Br/Ge(100)-(2×1) with Br-Ge-Ge-Br dimers, etch step (*Ge)GeBr3 + HBr(g) → *GeH + GeBr4(g) (HBr breaking the last Ge-Ge back bond; once the site has reacted with 2 Br2), cell area 1.28 nm²
functional: transition-state theory on HSE06-D3(BJ)//r²SCAN+rVV10
remark: r2SCAN+rVV10 missed its lab check on barriers; a barrierless path may exist; a higher saddle may lie on the way; includes the strain of a crowded layer; other bonds change too; the saddle covers only a later part of the step
log10 of the reaction rate per free site in s⁻¹ from the gas phase at 1 Torr and 600 °C: 4.2
log10 of the barrier-crossing rate constant in s⁻¹ from the path's initial state at 25 °C: -2.0
log10 of the barrier-crossing rate constant in s⁻¹ from the path's initial state at 250 °C: 3.5
log10 of the barrier-crossing rate constant in s⁻¹ from the path's initial state at 600 °C: 6.5

α-cristobalite SiO2(101) with a single-silanol surface concentration of 4.9 × 10¹⁴ cm⁻², reaction O-Ti(OMe)3* + H2O → O-Ti(OH)(OMe)2* + MeOH (co-reactant's ligand exchange; following O-H* + Ti(OMe)4 → O-Ti(OMe)3* + MeOH; the grafted Ti is bonded to one O and one OH of the surface), cell area 1.63 nm²
functional: transition-state theory on HSE06-D3(BJ)//r²SCAN+rVV10
remark: r2SCAN+rVV10 missed its lab check on barriers; the products lie above the transition state
log10 of the reaction rate per free site (s⁻¹) from the gas phase at 1 Torr and 300 °C: 4.9
log10 of the reaction rate per free site (s⁻¹) from the gas phase at 1 Torr and 400 °C: 4.3
log10 k for the surface reaction of the adsorbed reactant (k in s⁻¹, 100 °C): 8.7
log10 k for the surface reaction of the adsorbed reactant (k in s⁻¹, 200 °C): 9.4
log10 k for the surface reaction of the adsorbed reactant (k in s⁻¹, 300 °C): 9.8
log10 k for the surface reaction of the adsorbed reactant (k in s⁻¹, 400 °C): 10.1